Simulation summary

Ge4 Mg1 O12 Zn3 [No. 5]
functional: LDA+U
remark: doubtful: it includes the strain energy of another functional's geometry
energy of mixing from MgGeO3 and ZnGeO3 in the C2/c structure: 0.400 meV/atom